* Ba2HfReO6 (P4/mmm), +3.38% shear strain between [110] and [001]: PW91 calculated band-gap energy 0.00 eV
* Ge2BiGa3Se8 (C222), on the lattice of Ge2BiSb3Se8: PBE calculated band-gap energy 0.00 eV
* Pt₃TeSSe₄ (Cm, monoclinic), at 1 GPa: rev-vdW-DF2 calculated band-gap energy 0.00 eV
* GeSi7 (P-43m), +2% uniaxial strain along [111]: HSE06@PBE calculated band-gap energy 0.89 eV
* Rb₂SnF₆ (P-3, trigonal), under +3.6% shear between [0001] and [1-100]: HSE06@PBE calculated band-gap energy 7.48 eV
* spinel Co₃O₄, at 3 GPa: PBE calculated band-gap energy 0.33 eV
* wurtzite SiGe, at 2 GPa: PBE0@PBE calculated band-gap energy 1.52 eV [measured: Si0.5Ge0.5 (alloy, amorphous): optical gap 1.45 eV (film, hydrogenated a-Si,Ge:H, about 50 at.% Ge, glow discharge, Tauc plot)]
* HfF₂I₂ (Cmmm, orthorhombic): GLLB-SC calculated band-gap energy 3.00 eV
* Pt₃Ag (Cmmm, orthorhombic), -0.5% uniaxial strain parallel to [001]: PBEsol calculated band-gap energy 0.00 eV
* TaNbNi₂Al₄ (Cm, monoclinic), at 7.5 GPa: RPBE calculated band-gap energy 0.00 eV
* quartz-type BPO4 (P3121), +1% biaxial strain in the (0001) plane: HSE06@PBE calculated band-gap energy 9.16 eV
* VBr₃, two-dimensional crystal, +1.5% equibiaxial in-plane strain: PBE calculated band-gap energy 0.00 eV